An atomically thin sheet of Bi2Te3 (+0.5% equibiaxial in-plane strain) was studied in PBE0@PBE, where its calculated Eg^dir equals 2.416 eV. Within PBE0@PBE, orthorhombic Nb2TaNa3O9 in Amm2, orthorhombic is found to have a calculated Eg^dir of 5.114 eV.